formula  space group  theory  calculated E_gap [eV]
AuAlSe2O8  C2/m  r2SCAN+D3(BJ)  2.19